r²SCAN run on beta-trisilicon tetranitride, nearest-neighbor Hf_Si–O_N pair (remark: some electrons of Hf_Si(-2) may be the host's own; the host may rearrange around O_N(-1)) finished: E_b for Hf_Si (q = -2) + O_N (q = -1) -> (Hf_Si-O_N) (q = -3) (> 0 is attractive) = 1.94 eV